Simulation summary

* monoclinic HgBr3 (space group No. 5): HSE06 hybrid DFT effective mass of electrons 0.54 m₀
* monoclinic CrMn2I6 (space group No. 12), +1% biaxial strain in the (001) plane: r2SCAN+rVV10 maximum distance from Mn to its first-shell neighbors 2.944 Å, strain along the (001) plane normal -0.611 %
* V6Pt7 (space group R-3m): r2SCAN meta-GGA (remark: doubtful) near-Fermi-level density of states (DOS, window half-width ≈ 0.4 eV) 0.905 states/eV per atom, DOS spin polarization near E_F 15.65 %, maximum spin magnetic moment on a single atom 2.495 μB
* rhombohedral MnS2 (space group No. 166), on the lattice of TiS2: rVV10 net magnetic moment μ 1.00 μB per atom
* monoclinic Ca3Mg2Ge4 (space group No. 12): r2SCAN meta-GGA crystallographic density D_x 3.642 g/cc, average nearest-neighbour interatomic distance 2.785 Å, a-axis lattice constant 11.82 Å, b-axis length 4.288 Å, c lattice constant 8.643 Å, conventional unit cell angle β 107.0 degrees
* tetragonal Ti5Co3 (space group No. 123), at 9 GPa: DFT-LDA (remark: doubtful: the result may owe much to the strain of another method's geometry) maximum spin magnetic moment on a single atom 0.078 μB
* tetragonal Bi2S2Te (space group No. 139): AM05 near-Fermi-level density of states (DOS, window half-width ≈ 0.2 eV) 0.396 states/eV per atom
* Fe4IrAl5 (space group P4/mmm): PBEsol+DMFT maximum dynamically screened moment of a d shell in the paramagnetic state 0.603 μB, instantaneous d-shell moment (maximum over sites) 1.732 μB, effective mass enhancement 1.664